With ωB97M-V/SMD//B3LYP-D4, we obtain for Si–Cl bond scission by OH⁻(aq) in the Si(SiH3)3–Cl cluster representing a halogen-etched Si surface (1 extra explicit H2O, etchant concentration 1 mol/L, direct, adduct-free) (remark: this method missed its lab check; no saddle was found, so a constrained structure stands in for it; with so few waters the separated reactants lie too high, so the etchant seems too reactive) an electronic energy of the transition state relative to the separated reactants, Si-O forms, Si-Cl breaks and H transfer of -19.9 kJ mol⁻¹.